Calculated properties

When a neutral Ge-on-Si antisite defect (site 4 of 5) in GeSi$_{11}$ (space group P31m) (36-atom cell, Si-rich) is calculated with rev-vdW-DF2 (remark: doubtful: it includes the strain energy of another functional's geometry), the defect formation energy is -0.19 eV.
When neutral interstitial K in ordered Cs$_{0.5}$K$_{1.5}$AuSb (space group Pm) (32-atom cell, from the pure elements) is calculated with AM05 (remark: doubtful: it includes the strain energy of another functional's geometry), the defect formation energy is 1.21 eV.
We ran DFT-r2SCAN on a neutral B-site vacancy in LiCa$_{4}$B$_{3}$N$_{6}$ (space group Im$\bar{3}$m) (28-atom cell, from the pure elements) and found that its defect formation energy is 5.22 eV.
When a neutral Pd vacancy (8-fold site) in LaPd4Zn (space group Cmmm) (36-atom cell, from the pure elements) is calculated with r²SCAN+SOC (remark: doubtful: it includes the strain energy of another functional's geometry), the defect formation energy is 1.73 eV.
When a neutral H interstitial in magnesium rhodium nickel boride (Mg$_{2}$Rh$_{5}$NiB$_{2}$) (space group P4/mbm) (40-atom cell, from the pure elements) is calculated with DFT-HSE06 (remark: doubtful: it includes the strain energy of another functional's geometry), the defect formation energy is -0.18 eV.
We ran SevenNet-0 (machine-learned potential) on a neutral Y vacancy (14-fold site) in Y3Cu2Al (space group P4/mmm) (24-atom cell, from the pure elements) and found that its defect formation energy is 1.69 eV.
When a neutral Cu-site vacancy in intermetallic Mg$_{2}$ScCu (space group P4mm) (32-atom cell, from the pure elements) is calculated with DFT-HSE06 (remark: doubtful: it includes the strain energy of another functional's geometry), the defect formation energy is 1.13 eV.
We ran rVV10 on a neutral S-on-Te antisite defect (site 2 of 5) in ordered W$_{0.25}$Mo$_{0.75}$S$_{0.75}$Te$_{1.25}$ (space group Pm) (24-atom cell, from the pure elements) and found that its defect formation energy is -0.99 eV.
We ran DFT-PBEsol on a neutral Ca-on-Ta antisite defect (site 2 of 2) in calcium tantalum oxide (Ca$_{3}$TaO$_{6}$) (space group R$\bar{3}$) (40-atom cell, from the pure elements) and found that its defect formation energy is 9.72 eV.
When a neutral Si vacancy (5-fold site) in Ca2Pt7GaSi3 (space group I-4m2) (26-atom cell, from the pure elements) is calculated with PET-MAD-S 1.6 (machine-learned potential), the defect formation energy is 2.83 eV.
We ran DFT-HSE06 on a neutral Zn vacancy in Hg3ZnSe2Te2 (space group Pm) (32-atom cell, from the pure elements) and found that its defect formation energy is 2.25 eV.
When neutral interstitial Sc in Sc$_{6}$As$_{3}$PS$_{2}$ (space group C2/m) (36-atom cell, from the pure elements) is calculated with PET-MAD-S 1.6 (machine-learned potential), the defect formation energy is 4.23 eV.